[DFT (PBEsol)] α-cristobalite SiO2(101) with 4.9 single silanols per nm², band of the Hf-O stretch of OH bonded to Hf (mixed with the Zr-O stretch of O bonded to Hf and Zr; one mode per cell) at the reacting site after the step Hf-O-H* + ZrCl4 → Hf-O-ZrCl3* + HCl (earlier: HfCl4 binds at O-H and loses Cl as HCl, then H2O replaces the grafted group's Cl with OH, releasing HCl (three times)), 1.6 nm² cell (remark: the product may have lower forms): mean internuclear distance r of the bonds taking part in the stretch = 1.961 Å
[r2SCAN+rVV10] clean Si(001)-(2×1) surface, band of the Si-H stretch of SiH bonded to three Si (one mode per cell) at the reacting site after the step PH3(g) → PH2* + H* (at the two atoms of one dimer (bare Si and bare Si)), computational cell 2.4 nm² in area (remark: the product may have lower forms): mean internuclear distance r of the bonds taking part in the stretch = 1.491 Å, Cartesian interatomic force constant along the bond = 16.2 eV/Å²